- Cs2ZrF6 in P-3m1, no. 164: r2SCAN total magnetic moment per atom 0.00 μ_B/atom